{"formula": "K2CdBr2F2", "sg": "I4/mmm, #139", "xc": "r2SCAN+rVV10", "electron DOS effective mass [m_e]": 0.45, "N_c at room temperature [per cm³]": 7.5e+18, "energy distance from the lowest conduction band to the next [eV]": 3.25, "hole mass [m_e]": 3.4, "valence band DOS mass [m_e]": 6.1, "effective DOS N_v (T = 300 K) [per cm³]": 3.8e+20}
{"formula": "rubidium sodium cobalt chloride RbNaCo2Cl8", "sg": "P1, #1", "xc": "r2SCAN+U+rVV10", "electron DOS effective mass [m_e]": 21, "N_c at room temperature [per cm³]": 2.4e+21, "gap to the next-higher conduction band in the same spin channel [eV]": 0.00, "hole mass [m_e]": 14, "valence band DOS mass [m_e]": 12, "effective DOS N_v (T = 300 K) [per cm³]": 1.1e+21}
{"formula": "calcium vanadium oxide Ca10V6O25", "sg": "P-3, #147", "xc": "r2SCAN", "electron DOS effective mass [m_e]": 6.5, "N_c at room temperature [per cm³]": 4.2e+20, "energy distance from the lowest conduction band to the next [eV]": 0.02, "valence band DOS mass [m_e]": 26, "effective DOS N_v (T = 300 K) [per cm³]": 3.4e+21, "valence-band separation E_v1 − E_v2 [eV]": 0.00}
{"formula": "potassium gadolinium chloride K3GdCl6", "sg": "P21/c, #14", "xc": "r2SCAN+rVV10", "electron DOS effective mass [m_e]": 29, "N_c at room temperature [per cm³]": 4e+21, "gap to the next-higher conduction band in the same spin channel [eV]": 0.00, "exchange splitting between the conduction band minima of the two spin channels [eV]": 1.21, "hole mass [m_e]": 8.9, "valence band DOS mass [m_e]": 4.5}